## fcc Ir Σ5 (001) twist grain boundary containing W, 0.74 nm² per solute atom
PBEsol results
remark: the same calculation in r2SCAN missed its lab check
segregation energy from a substitutional site in bulk Ir (negative if bound) (most stable site): -0.21 eV